Computed values

An interstitial Ir atom in 4H-SiC (P63mc) (4H polytype, charge state +2, S = 1/2, approximately Cs symmetry) was studied in DD-PBE0 on HSE06 geometries (remark: this charge is never the stable one; sensitive to the k-mesh), where its integrated spin density summed over all C sites equals 0.28 electrons, its integrated spin density summed over all Ir sites equals 0.44 electrons and its integrated spin density summed over all Si sites equals 0.28 electrons.
C on O's site next to Ca on Hf's site in monoclinic HfO2 (P21/c) (charge -1, spin 1/2, on the O site with 3 Hf at a mean 2.08 Å, about C1 symmetry) was studied in DD-PBE0 on HSE06 geometries, where its integrated spin density summed over all C sites equals 0.71 electrons, its integrated spin density summed over all Ca sites equals 0.00 electrons, its integrated spin density summed over all Hf sites equals 0.07 electrons and its integrated spin density summed over all O sites equals 0.21 electrons.